Simulation summary

We ran MACE-MPA-0+D3(BJ) (machine-learned potential) on Al4GaInN6 (P3m1, trigonal) and found that its Voigt–Reuss–Hill shear modulus is 87.33 GPa, its Young's modulus (Voigt–Reuss–Hill average) is 223.9 GPa, its elastic modulus C11 is 310.2 GPa, its elastic modulus C12 is 121.4 GPa, its elastic modulus C13 is 86.54 GPa and its elastic modulus C33 is 330.8 GPa.
We ran MACE-MPA-0 (machine-learned potential) on MoSiV (F-43m, cubic) and found that its Voigt–Reuss–Hill shear modulus is 22.36 GPa, its Young's modulus (Voigt–Reuss–Hill average) is 63.72 GPa, its elastic modulus C11 is 167.2 GPa, its elastic modulus C12 is 128.1 GPa, its elastic modulus C44 is 24.48 GPa and its Poisson's ratio (Hill) is 0.425.
When ordered Ge0.75Si0.25 (P-4m2, tetragonal) is calculated with LDA, the Voigt–Reuss–Hill shear modulus is 58.74 GPa, the Young's modulus (Voigt–Reuss–Hill average) is 141.4 GPa, the elastic modulus C11 is 165.6 GPa, the elastic modulus C12 is 23.28 GPa and the elastic modulus C13 is 49.94 GPa.
We ran LDA on GeSSe (P3m1, trigonal) and found that its Voigt–Reuss–Hill shear modulus is 12.77 GPa, its Young's modulus (Voigt–Reuss–Hill average) is 34.60 GPa, its elastic modulus C11 is 81.67 GPa, its elastic modulus C12 is 49.86 GPa, its elastic modulus C13 is 34.36 GPa and its elastic modulus C33 is 31.57 GPa.
When CuAu-ordered GaAs0.5P0.5 is calculated with GGA-PBEsol, the Voigt–Reuss–Hill shear modulus is 48.02 GPa, the Young's modulus (Voigt–Reuss–Hill average) is 119.2 GPa, the elastic modulus C11 is 150.2 GPa, the elastic modulus C12 is 26.61 GPa and the elastic modulus C13 is 54.38 GPa.
When full-Heusler AlFe2V is calculated with MACE-MPA-0 (machine-learned potential), the Voigt–Reuss–Hill shear modulus is 129.6 GPa, the Young's modulus (Voigt–Reuss–Hill average) is 325.1 GPa, the elastic modulus C11 is 365.0 GPa, the elastic modulus C12 is 148.9 GPa, the elastic modulus C44 is 146.3 GPa and the Poisson's ratio (Hill) is 0.255.
When CrMoN2 (P-3m1, trigonal) is calculated with MACE-MPA-0 (machine-learned potential), the Voigt–Reuss–Hill shear modulus is 191.5 GPa, the Young's modulus (Voigt–Reuss–Hill average) is 497.1 GPa, the elastic modulus C11 is 628.1 GPa, the elastic modulus C12 is 268.4 GPa, the elastic modulus C13 is 291.7 GPa and the elastic modulus C33 is 755.3 GPa.
When In2AsSb (P3m1) is calculated with PET-OMat-S+D3(BJ) (machine-learned potential), the Voigt–Reuss–Hill shear modulus is 17.94 GPa, the Young's modulus (Voigt–Reuss–Hill average) is 47.54 GPa, the elastic modulus C11 is 73.53 GPa, the elastic modulus C12 is 32.89 GPa, the elastic modulus C13 is 27.61 GPa and the elastic modulus C33 is 84.29 GPa.